Computed values

PBEsol ΔSCF on r2SCAN+rVV10 geometries predicts that a surface Hf atom (bonded to 6 O, and to N of the adsorbate; 3.0 Å below the adsorbate-free surface's top heavy atom) beside the adsorbed product of the step O-H* + Hf(NMe2)4 → O-Hf(NMe2)3* + HNMe2 on amorphous HfO2 bearing 6.7 OH groups per square nanometer (coverage 0.84 × 10¹⁴ cm⁻²) (remark: its lab check passed, but had no case like this; one small patch, and a learned potential made the glass; its calibration, in a metal, may not carry over; the product may have lower forms; less sure for a transition metal in a compound) has an EB(Hf 4f7/2) (adsorbate-free surface E_vac = 0, calibrated to one experimental line) of 20.66 eV.